Calculations on gaseous ZnC10H20N2S4, the monomer of Zn2(S2CNEt2)4 (from the crystal with space group P21/c, 2 formula units per primitive cell) with rev-vdW-DF2 yield a total dipole moment μ_tot of 0.00 D and a lowest harmonic frequency ω_min of 18 cm-1.

Calculations on gaseous AsH2(hmds) (hmds: bis(trimethylsilyl)amido) with PBE0-D3(BJ) yield a molecular dipole of 0.34 D, a HOMO energy level of -6.85 eV, a computed ΔE_HOMO-LUMO of 6.48 eV, a ZPVE of 643.6 kJ mol⁻¹, a S⦵(298 K) of 561 J/(mol K) and a harmonic wavenumber of the most intense infrared absorption of 902 cm-1.

With ωB97X-D3(BJ), we obtain for gaseous Si(OSiH3)3(OCH(CH3)2) a μ_tot of 1.75 D.

Calculations on gaseous GaC7H17O2, the monomer of Ga2(mmp)2(Me)4 (from the crystal with space group P21/c, 2 formula units per primitive cell, hypothetical packing copied from the In analogue) with rev-vdW-DF2 yield a total dipole moment μ_tot of 3.71 D and a lowest harmonic frequency ω_min of 30 cm-1.

Calculations on a single gas-phase pair of neutral Sc and Au atoms (lowest electronic state found, positive if the Au end is positive) with scalar-relativistic r2SCAN yield a dipole at 0.7 Å internuclear separation of -3.22 D, a dipole at 0.8 Å internuclear separation of -2.85 D, a dipole at 0.9 Å internuclear separation of -3.23 D, a dipole at 1 Å internuclear separation of -3.93 D, a dipole at 1.1 Å internuclear separation of -4.64 D and a dipole at 1.2 Å internuclear separation of -5.19 D.

Calculations on gaseous MgH(tBu) (name: (tert-butyl)hydridomagnesium) with ωB97M-V without VV10//ωB97X-D3(BJ) yield a μ_tot of 0.26 D.

Calculations on an isolated pair of neutral Be and Co atoms (lowest electronic state found, positive if the Co end is positive) with scalar-relativistic r2SCAN yield a dipole at 0.35 Å internuclear separation of -1.85 D, a dipole at 0.4 Å internuclear separation of -2.13 D, a dipole at 0.45 Å internuclear separation of -2.35 D, a dipole at 0.5 Å internuclear separation of -2.54 D, a dipole at 0.6 Å internuclear separation of -2.89 D and a dipole at 0.7 Å internuclear separation of -3.02 D.

Calculations on gaseous GaHMe (name: hydrido(methyl)gallium) with ωB97M-V without VV10//ωB97X-D3(BJ) yield a μ_tot of 0.68 D.

With ωB97M-V without VV10//ωB97X-D3(BJ), we obtain for gaseous RuH(CO)2 (name: dicarbonylhydridoruthenium) a μ_tot of 1.97 D.

With scalar-relativistic r2SCAN, we obtain for a single gas-phase pair of neutral Al and Pd atoms (lowest electronic state found, positive if the Pd end is positive) a dipole at 0.2 Å internuclear separation of -0.74 D, a dipole at 0.25 Å internuclear separation of -1.74 D, a dipole at 0.3 Å internuclear separation of -2.56 D, a dipole at 0.35 Å internuclear separation of -1.73 D, a dipole at 0.4 Å internuclear separation of 0.00 D and a dipole at 0.45 Å internuclear separation of 0.19 D.

Calculations on gaseous MoO(NH2NH)(OH)Br2 with ωB97X-D3(BJ) yield a μ_tot of 5.58 D.

With ωB97M-V without VV10//ωB97X-D3(BJ), we obtain for gaseous NBr3 (name: nitrogen tribromide) a μ_tot of 0.59 D and an isotropic static electronic polarizability of 11.6 Å³.

With ωB97M-V without VV10//ωB97X-D3(BJ), we obtain for gaseous Sn(allyl) (name: (allyl)tin) a μ_tot of 0.70 D.

Calculations on gaseous Ir(SiH3)(CO)4 (name: tetracarbonyl(silyl)iridium) with ωB97M-V without VV10//ωB97X-D3(BJ) yield a μ_tot of 1.40 D.

With scalar-relativistic r2SCAN, we obtain for a single gas-phase pair of neutral C and Pb atoms (lowest electronic state found, positive if the Pb end is positive) a dipole at 0.5 Å internuclear separation of -2.30 D, a dipole at 0.6 Å internuclear separation of -1.43 D, a dipole at 0.7 Å internuclear separation of -1.02 D, a dipole at 0.8 Å internuclear separation of -0.51 D, a dipole at 0.9 Å internuclear separation of 0.15 D and a dipole at 1 Å internuclear separation of 0.85 D.

Calculations on a single gas-phase pair of neutral Mn and Xe atoms (lowest electronic state found, positive if the Xe end is positive) with scalar-relativistic r2SCAN yield a dipole at 0.3 Å internuclear separation of 0.62 D, a dipole at 0.35 Å internuclear separation of 0.51 D, a dipole at 0.4 Å internuclear separation of 1.15 D, a dipole at 0.45 Å internuclear separation of -2.15 D, a dipole at 0.5 Å internuclear separation of -2.35 D and a dipole at 0.6 Å internuclear separation of -3.07 D.

With ωB97X-D3(BJ), we obtain for gaseous PtHCl(CO)2 a μ_tot of 4.23 D.

With PBE0-D3(BJ), we obtain for gaseous AlEt3(OMe2) a molecular dipole of 4.54 D, a HOMO energy level of -6.24 eV, a computed ΔE_HOMO-LUMO of 5.80 eV, a ZPVE of 724.1 kJ mol⁻¹, a S⦵(298 K) of 544 J/(mol K) and a harmonic wavenumber of the most intense infrared absorption of 3016 cm-1.

With ωB97M-V without VV10//ωB97X-D3(BJ), we obtain for gaseous TeCl(NMe2) (name: chloro(dimethylamido)tellurium) a μ_tot of 2.35 D.

Calculations on gaseous TaCl5(OH2) (name: aquapentachlorotantalum) with ωB97M-V without VV10//ωB97X-D3(BJ) yield a μ_tot of 3.23 D.

With scalar-relativistic r2SCAN, we obtain for a single gas-phase pair of neutral O and Au atoms (lowest electronic state found, positive if the Au end is positive) a dipole at 1.8 Å internuclear separation of 2.93 D.

Calculations on gaseous WO((CH3)3CNH)Cl3 with ωB97X-D3(BJ) yield a μ_tot of 6.15 D.

With scalar-relativistic r2SCAN, we obtain for an isolated pair of neutral F and Br atoms (lowest electronic state found, positive if the Br end is positive) a dipole at 0.45 Å internuclear separation of -0.01 D, a dipole at 0.5 Å internuclear separation of 0.34 D, a dipole at 0.6 Å internuclear separation of -3.91 D, a dipole at 0.7 Å internuclear separation of -4.10 D, a dipole at 0.8 Å internuclear separation of -3.91 D and a dipole at 0.9 Å internuclear separation of -3.54 D.

With rev-vdW-DF2, we obtain for gaseous Co(C5Me5)2 (from the crystal with space group Cmce, 2 formula units per primitive cell) a total dipole moment μ_tot of 0.03 D and a mean r(Co–C) of 2.097 Å.

With scalar-relativistic r2SCAN, we obtain for a single gas-phase pair of neutral P and Zn atoms (lowest electronic state found, positive if the Zn end is positive) a dipole at 0.5 Å internuclear separation of -0.09 D, a dipole at 0.6 Å internuclear separation of 3.08 D, a dipole at 0.7 Å internuclear separation of 1.30 D, a dipole at 0.8 Å internuclear separation of 0.98 D, a dipole at 0.9 Å internuclear separation of 0.98 D and a dipole at 1 Å internuclear separation of 1.11 D.

Calculations on gaseous SeCl(OiPr) (name: chloro(isopropoxo)selenium) with ωB97M-V without VV10//ωB97X-D3(BJ) yield a μ_tot of 2.18 D.

With PBE0-D3(BJ), we obtain for gaseous Co(nacnac)3 (nacnac: N,N'-dimethyl-2,4-pentanediiminato) a molecular dipole of 0.19 D, a HOMO energy level of -4.72 eV, a computed ΔE_HOMO-LUMO of 4.33 eV, a ZPVE of 1546.3 kJ mol⁻¹, a S⦵(298 K) of 789 J/(mol K) and a harmonic wavenumber of the most intense infrared absorption of 1561 cm-1.

With ωB97M-V without VV10//ωB97X-D3(BJ), we obtain for gaseous MoO2Cl(OH) (name: chloro(hydroxo)dioxomolybdenum) a μ_tot of 2.65 D.

Calculations on an isolated pair of neutral Ni and Hf atoms (lowest electronic state found, positive if the Hf end is positive) with scalar-relativistic r2SCAN yield a dipole at 0.3 Å internuclear separation of -0.69 D, a dipole at 0.35 Å internuclear separation of 0.00 D, a dipole at 0.4 Å internuclear separation of 0.23 D, a dipole at 0.45 Å internuclear separation of 0.87 D, a dipole at 0.5 Å internuclear separation of 0.74 D and a dipole at 0.6 Å internuclear separation of 3.84 D.

With ωB97M-V without VV10//ωB97X-D3(BJ), we obtain for gaseous Ge(OMe)2 (name: dimethoxogermanium) a μ_tot of 1.41 D.

With ωB97X-D3(BJ), we obtain for gaseous MoO(OOSi(OSiH3)3)F3 a μ_tot of 4.20 D.

Calculations on gaseous ZrFCl2 (name: dichlorofluorozirconium) with ωB97M-V without VV10//ωB97X-D3(BJ) yield a μ_tot of 0.26 D.